CsNa2RhCl6 in R-3, on the lattice of CsAg2RhCl6 by GGA-PBEsol (remark: without LO-TO splitting) -> highest zone-center phonon frequency 324 cm-1
tetragonal ordered Mg₀.₇₅Zn₀.₂₅O in P4/mmm by GGA-PBEsol (remark: without LO-TO splitting) -> highest zone-center phonon frequency 602 cm-1
tetragonal Sr₂Ca₂Sb₂S in I4/mmm by HSE -> formation energy -1.49 eV/atom
wolframite-type ScTaO4 in P2/c, -3% uniaxial strain along [010], other dimensions held by GGA-PBEsol -> calculated band gap 4.18 eV